Computed values

MeSO3H adsorbed on bare Co(0001), non-dissociative adsorption, θ = 1.19 nm⁻²; r2SCAN+rVV10 (remark: at best metastable, as a reacted form is lower in r2SCAN+rVV10); net Bader charge on the adsorbate: -0.09 e; work function change on adsorption: -0.13 eV; magnitude of the adsorbate's Hirshfeld spin moment: 0.05 μB
interstitial H near the orthorhombic Hf₀.₅Zr₀.₅O₂(100)/amorphous SiO₂ interface, 1.4 Å into the amorphous SiO2 from interface 2, bonded to 1 O at charge +1, bonded to 1 Hf + 1 Zr at charge -1, Fermi level at the VBM of orthorhombic Hf0.5Zr0.5O2, against H2 molecules; hybrid DFT (HSE06) (remark: one site in one model; not checked against measurements); formation energy (charge +1): -3.98 eV
adsorbed Al(acac)(CH₃) on molybdenum (111), acac: acetylacetonate; optB88-vdW//rev-vdW-DF2 (remark: the same calculation in rev-vdW-DF2 missed its lab check); formation energy (against Al(s), CH4(g), H2O(g) and H2(g)): 0.72 eV
the reaction MoI4* + SiI3* → MoI3* + SiI4* on Si-terminated Mo5Si3(110); harmonic transition-state theory on rev-vdW-DF2 (remark: this method missed its lab check on barriers; close to its periodic image, so may depend on the cell's size; the saddle is only one stage's, and another may be higher; DFT didn't follow the whole path); log10 of the forward rate constant in s⁻¹ (200 °C, per site at unit coverages): -7.2; log10 of the forward rate constant in s⁻¹ (300 °C, per site at unit coverages): -3.7; log10 of the forward rate constant in s⁻¹ (400 °C, per site at unit coverages): -1.2; log10 of the backward rate constant in s⁻¹ (300 °C, per site at unit coverages): -21.5
amorphous indium-zinc oxide (1:2 In:Zn), Zn atom (neighbours O at 1.90, 1.93, 1.99 and 2.14 Å; H at 1.70 Å; nearest metal Zn at 3.02 Å; 1.7 Å from the defect) at interstitial H (charge 0; as H on metal; nearest metals Zn at 1.7 Å, In at 2.0 Å, Zn at 2.3 Å, In at 2.8 Å and In at 2.9 Å); DFT (r2SCAN) (remark: a learned potential made the glass; the structure isn't a minimum in HSE06; this form is never the stable one in HSE06); net s spin on the atom (in its PAW sphere): -0.011 electrons; net p spin on the atom (in its PAW sphere): -0.009 electrons; net d spin on the atom (in its PAW sphere): 0.086 electrons
atomic Cl adsorbed on Al-terminated θ-CuAl2(001); r2SCAN+rVV10//rev-vdW-DF2 (remark: the same calculation in rev-vdW-DF2 missed its lab check on binding energies); harmonic free energy of adsorption at 10 Pa (200 °C): -2.96 eV; harmonic free energy of adsorption at 10 Pa (300 °C): -2.76 eV; harmonic free energy of adsorption at 10 Pa (400 °C): -2.57 eV
Nb (Im-3m), N trapped at a vacancy, N next to 6 Nb; PBEsol on rescaled r2SCAN geometries (remark: not checked against measurements); binding energy of interstitial N to the vacancy (positive if they attract, without zero-point energy): 0.30 eV; binding energy of interstitial N to the vacancy (positive if they attract, with zero-point energy from r2SCAN): 0.30 eV
dangling bond of Ge3≡Ge• type near the Ge(001)/GeO₂ interface (model 2), 2.3 Å deep in Ge, measured from interface 1; HISS (remark: one site in one model; shallow levels aren't counted); stable charge with the Fermi level at the VBM of Ge: 0.00 e; stable charge with the Fermi level at the CBM of Ge: -1 e
isolated neutral Ti–Rh atom pair, spin-polarized (unrestricted), lowest state found; scalar-relativistic r2SCAN; expectation value of S² (0.6 Å apart): 3.76; expectation value of S² (0.7 Å apart): 0.77; expectation value of S² (0.8 Å apart): 0.77; expectation value of S² (0.9 Å apart): 0.77; expectation value of S² (1 Å apart): 0.77; expectation value of S² (1.1 Å apart): 0.78
gas-phase dissociative ionization e⁻ + FeCpCl(CO) → FeCl(CO) + Cp⁺ + 2 e⁻; PBE0-D3(BJ)//ωB97X-D3(BJ) (remark: not checked against measurements; a ground state's spin is unsure); thermochemical threshold energy at 0 K: 10.61 eV
amorphous In-Ga-Zn-O (In:Ga:Zn = 1:2:1), Zn atom (bonded to 5 O at 1.90 to 2.30 Å), non-defective cell, melt-quench realization 2; r2SCAN with semicore states (remark: such values missed their lab check; a learned potential made the glass); quadrupole coupling C_Q of ⁶⁷Zn: -28.6 MHz
isolated neutral S–Au atom pair, lowest state found, impact parameter b = 0, vs. Ecm; scalar-relativistic ωB97M-V (remark: not checked against measurements); distance of closest approach (at 1000 eV): 0.599 Å; distance of closest approach (at 3000 eV): 0.4205 Å
Ir(111), with a quarter layer of O in fcc hollows (2×2), F atom (bonded to B; one of 2 alike) of intact adsorbed BF3, coverage 0.98 per nm²; r2SCAN ΔSCF on r2SCAN+rVV10 geometries (remark: not checked against measurements; a bond of the surface opens); core-level F 1s binding-energy shift (relative to F bonded to B in gaseous BF3, after adding the adsorbate-free surface's work function): -4.49 eV; initial-state part of the F 1s shift (relative to F bonded to B in gaseous BF3, after adding the adsorbate-free surface's work function): -2.09 eV; final-state (screening) part of the F 1s shift (relative to F bonded to B in gaseous BF3, after adding the adsorbate-free surface's work function): -2.40 eV
the reaction Ti(CH3)2* → Ti(CH3)* + CH3* on Si-terminated C49-TiSi2(021) (axes a < c < b); harmonic transition-state theory on optB88-vdW//rev-vdW-DF2 (remark: the same calculation in rev-vdW-DF2 missed its lab check on barriers; the path may not begin at the reactant's pose; DFT didn't follow the whole path); log10 of the backward rate constant in s⁻¹ (300 °C, per site at unit coverages): 6.7
wurtzite GaN with Dy on 4.17% of the cation sites, stress-free, one quasi-random Ga46Dy2N48 cell, single domain; hybrid DFT (HSE06) (remark: not checked against measurements); piezoelectric constant e33: 0.87 C/m²; piezoelectric constant e31: -0.44 C/m²; piezoelectric constant e15: -0.30 C/m²; piezoelectric constant e31,f of a clamped film: -0.68 C/m²
MoSi₂(101̄1) surface reaction SiBr₃I* → SiBr₃* + I* (hexagonal crystal structure, Si-terminated slab); rev-vdW-DF2 (remark: this method missed its lab check; the surface itself rearranges); activation barrier from the adsorbed reactant: 0.21 eV; energy of the transition state relative to the gas-phase reactant: -0.40 eV
amorphous SiO2 with 4.1 OH per nm², tricarbonyl(trimethylenemethane)ruthenium adsorbed on a full inhibitor layer of 1,2,4-triazole (bound by triazole + OH* → C2H2N3* + H2O; 3.4 per nm²), 1.45 nm² cell; r2SCAN+rVV10 (remark: one patch of a glass that a learned potential made; the slab has a lower form); shortest distance from the molecule's H to an inhibitor's N: 2.63 Å; height of the precursor's Ru above the undisturbed layer's top heavy atom: 0.8 Å; net Bader charge of the adsorbed molecule: -0.01 e
Si(110), H-capped at every top Si atom, with Cl in place of 0.8 H per nm², removal of one surface atom as SiCl(g), 1.25 nm^2 surface supercell; HSE06//r2SCAN+rVV10 (remark: not checked against measurements; an upper bound); removal energy (at the easiest site found, with any ligands taken from the surface): 5.48 eV
bare ruthenium (0001) substrate, gain peak (mostly the scissor of NH2 bonded to N and Ru) in the infrared difference spectrum (after less before, reacting groups only, field normal to the surface, 20 cm-1 line width) of the step N2H4 → NHNH2* + H* (N2H4 dissociates at a bond to H), supercell cross-section 1.0 nm²; r2SCAN+rVV10 (remark: not checked against measurements; the product may have lower forms); infrared intensity gained (per cell, as that of one line of the same height): 18 km/mol
the reaction AlH3* → AlH2* + H* on Al/Sc-terminated Al3Sc(111); RPBE//rev-vdW-DF2 (remark: the top lies below the separated reactants or products); activation barrier from the adsorbed reactant: -0.01 eV; energy of the transition state relative to the gas-phase reactant: -1.43 eV
a-InGaZnO₄ (low density, 5.24 g/cc), In atom (bonded to 5 O; to 6 O without the defect; 2.31 Å from the defect) at an O vacancy (charge +2; the missing O was bonded to 2 In, 1 Ga and 1 Zn; nearest metals Zn at 1.9 Å, Ga at 2.0 Å, In at 2.3 Å, In at 3.1 Å and In at 3.6 Å); HSE06 on r2SCAN geometries (remark: such values missed their lab check, which had only other elements; a learned potential made the glass; includes a lasting rearrangement of the glass); quadrupole coupling C_Q of ¹¹⁵In: 301 MHz
gas-phase dissociative ionization e⁻ + TaCl2(OMe) → TaCl2⁺ + OCH3 + 2 e⁻; ωB97M-V//ωB97X-D3(BJ) (remark: not checked against measurements; spin-contaminated); thermochemical threshold energy at 0 K: 12.86 eV
gaseous RuHCl, name: chlorohydridoruthenium; ωB97M-V//ωB97X-D3(BJ) (remark: a ground state's spin is unsure); electronic energy of the triplet relative to the quintet: -0.05 eV
HfO₂:Sr (Pca2₁, Sr on 6.25% of cation sites, 3.12% of O sites vacant for charge balance), dopants filling adjacent (010) cation planes in turn, Hf₃₀Sr₂O₆₂ cell at zero stress, coherent polarization reversal in which polar layers become spacers and vice versa; DFT (PBEsol) (remark: the same calculation in r2SCAN+rVV10 missed its lab check; real films switch at far lower fields); intrinsic coercive field from the path's steepest slope (forward): 15.5 MV/cm; intrinsic coercive field from the path's steepest slope (backward): 11.1 MV/cm